crystal & case & theory & multiplicity of the electronic ground state \\
\hline
gaseous SiBr2I⁺ & cation of: dibromoiodosilyl radical & ωB97M-V//ωB97X-D3(BJ) & 1 \\
gaseous Ga(tBu)2⁺ & cation of: bis(tert-butyl)gallium & ωB97M-V//ωB97X-D3(BJ) & 1 \\
gaseous Y(MeCp)⁻ & anion of: (methylcyclopentadienyl)yttrium & ωB97M-V//ωB97X-D3(BJ) & 2 \\
gaseous RuO2Br2 & name: dibromodioxoruthenium & ωB97M-V//ωB97X-D3(BJ) & 1 \\
gaseous Si(OEt) & name: ethoxosilicon & ωB97M-V//ωB97X-D3(BJ) & 2 \\
gaseous Rh(O2CH)2 & name: bis(formato)rhodium & ωB97M-V//ωB97X-D3(BJ) & 2 \\
gaseous Cu(PF3)⁻ & anion of: (trifluorophosphine)copper & ωB97M-V//ωB97X-D3(BJ) & 1 \\
gaseous MoFCl & name: chlorofluoromolybdenum & ωB97M-V//ωB97X-D3(BJ) & 5 \\